Calculated properties

bare Mo(110), inhibitor layer of isopropanol (bound by iPrOH → C3H7O* + ½ H2), 1.54 nm² cell by optB88-vdW//r2SCAN+rVV10 (remark: r2SCAN+rVV10 missed its lab check on layers' densities and losses) → reaction energy per added molecule from 0 to 0.7 per nm² -2.04 eV, reaction energy per added molecule from 0.7 to 1.3 per nm² -2.07 eV, reaction energy per added molecule from 1.3 to 2 per nm² -2.00 eV, reaction energy per added molecule from 2 to 2.6 per nm² -1.96 eV, reaction energy per added molecule from 2.6 to 3.3 per nm² -1.66 eV
SiO$_2$(101) (α-cristobalite, 4.9 single Si-OH/nm²), ordered monolayer of the silanetriol C11H26O4Si (O-H* + R-Si(OH)3 → O-Si(OH)2R* + H2O, R = 11-hydroxyundecyl) by optB88-vdW on rev-vdW-DF2 geometries (remark: not checked against measurements; the silanes aren't cross-linked; a small difference, which magnifies errors) → ΔE per added molecule (2.45 → 4.90 molecules/nm², ΔE < 0 favorable) -2.2 eV
(100) face of bare copper, ordered monolayer of the phosphonic acid C12H27O3P (R-PO(OH)2 → RPO3H* + ½ H2, R = dodecyl) by rev-vdW-DF2 (remark: not checked against measurements; a small difference, which magnifies errors) → ΔE per added molecule (3.94 → 4.51 molecules/nm², ΔE < 0 favorable) -3.8 eV
bare Cu$_2$O(111) surface, ordered monolayer of the thiol C7H8S (R-SH → RS* + H*, R = benzyl, H* on a surface anion) by r2SCAN+rVV10 on rev-vdW-DF2 geometries (remark: not checked against measurements; a non-stoichiometric surface may be more stable; a small difference, which magnifies errors; at one density or more, the molecules pull a cation off the surface, and may etch it; at one density or more, includes a rearrangement of the surface) → ΔE per added molecule (3.23 → 4.84 molecules/nm², ΔE < 0 favorable) -1.9 eV